{"compound": "TiCu3", "space_group": "#221", "method": "DFT-PBEsol", "D(E) averaged from about 0.2 eV below to about 0.2 eV above EF [states/eV per atom]": 1.474, "average electron speed at the Fermi level [10⁵ m/s]": 2.251, "spin polarization near EF [%]": 23.79, "maximum atom-resolved spin moment [Bohr magnetons]": 0.526, "free-carrier plasma energy averaged over all directions [eV]": 4.758, "orientationally averaged ρλ figure of merit [10⁻¹⁶ Ω m²]": 6.675}
{"compound": "TiTaCd2", "space_group": "P4/mmm", "method": "HISS", "D(E) averaged from about 0.2 eV below to about 0.2 eV above EF [states/eV per atom]": 0.374, "spin polarization near EF [%]": 0.52, "maximum atom-resolved spin moment [Bohr magnetons]": 1.326}